First-principles data

## W(OH)Cl4* + H* -> WCl4* + H2O* step on the Si-terminated tetragonal WSi2(112) slab
harmonic transition-state theory on RPBE//rev-vdW-DF2 results
remark: the surface itself rearranges; a lower path, on which other bonds change too, may exist; a much lower path may exist; only an estimate, as no saddle converged; a reactant or product has no intact minimum; further bonds break past the saddle
log10 of the forward rate constant in s⁻¹ (200 °C, per site at unit coverages): -18.0
log10 of the forward rate constant in s⁻¹ (300 °C, per site at unit coverages): -12.5
log10 of the forward rate constant in s⁻¹ (400 °C, per site at unit coverages): -8.7

## wurtzite GaN in P63mc, P on N's site next to interstitial N, charge -1
r²SCAN results
Bader charge of N (one atom 0.8 Å from the defect's centre): -1.86 e
Bader charge of Ga (one atom 2.0 Å from the defect's centre): 1.61 e
Bader charge of Ga (one atom 2.2 Å from the defect's centre): 1.61 e
Bader charge of Ga (one atom 2.5 Å from the defect's centre): 1.39 e
Bader charge of Ga (one atom 2.6 Å from the defect's centre): 1.68 e
Bader charge of Ga (one atom 2.7 Å from the defect's centre): 1.41 e

## NiSi (nickel monosilicide) in No. 62, Fe_i center
PBEsol on r2SCAN geometries results
remark: not checked against measurements; it pushes an atom of Ni off its site
solution energy (against bulk Fe): 0.75 eV

## subsurface interstitial H under the ferromagnetic Co(0001) surface, 2.1 H atoms/nm², most stable site up to 2.15 Å deep
rev-vdW-DF2 results
largest displacement of a host atom: 0.06 Å
strain energy of the host lattice: 0.09 eV